First-principles data

aluminum nitride, oxygen-titanium pair (O_N–Ti_Al), charge +1, spin 1/2, about Cs symmetry, nucleus: Al with 4 N at 1.87 to 1.91 Å, 2.98 Å from the atom with the most spin, mean of 2 alike; DD-PBE0 on HSE06 geometries (remark: the isotropic part lacks core polarization); isotropic ²⁷Al HFCC: 2.81 MHz; axial part b of the aluminum-27 hyperfine interaction (A∥ = A_iso + 2b): 0.69 MHz